transition-state theory on rev-vdW-DF2//r²SCAN+rVV10 predicts that the reaction SiH2Cl2(g) → SiHCl2* + H* (dissociative adsorption) at neighbouring atoms of two dimers in one row (bare Si and bare Si) on bare Si(001)-2×1 surface (A = 2.36 nm² per surface cell) (remark: r2SCAN+rVV10 missed its lab check on barriers; the path was followed in a higher electronic state) has a lg(r/s⁻¹) per free surface site, gas → TS, 1 Torr, 400 °C of 2.0, a lg(r/s⁻¹) per free surface site, gas → TS, 1 Torr, 600 °C of 1.9, a lg(r/s⁻¹) per free surface site, gas → TS, 1 Torr, 800 °C of 1.9, a lg(r/s⁻¹) per free surface site, gas → TS, 1 Torr, 1000 °C of 1.9, a log₁₀ of the first-order rate constant for reaction from the adsorbed state, in s⁻¹, at 400 °C of 10.3 and a log₁₀ of the first-order rate constant for reaction from the adsorbed state, in s⁻¹, at 600 °C of 10.7.

transition-state theory on rev-vdW-DF2//r²SCAN+rVV10 gives the etch step (*O)2SiF2 + H(g) → (*O)SiHF2 + *O• (H• breaking the Si-O back bond, from the Si side) on amorphous SiO₂ with 4.1 × 10¹⁴ F atoms/cm² (initial bond lengths of one Si at the site: Si–F 1.56, 1.58 Å and Si–O 1.60, 1.61 Å, 1.60 Å bond cleaved, 1.45 nm² cell) (remark: r2SCAN+rVV10 missed its lab check on barriers; a lower path may exist; one patch of a glass that a learned potential made; one site of one small amorphous model; semilocal DFT tends to lower or remove radicals' barriers; the surface is metastable, as it has a lower form) a common logarithm of the rate in s⁻¹ per empty site for crossing the barrier from the gas at 1 Torr and 25 °C of -29.0, a common logarithm of the rate in s⁻¹ per empty site for crossing the barrier from the gas at 1 Torr and 250 °C of -14.2 and a common logarithm of the rate in s⁻¹ per empty site for crossing the barrier from the gas at 1 Torr and 600 °C of -6.4.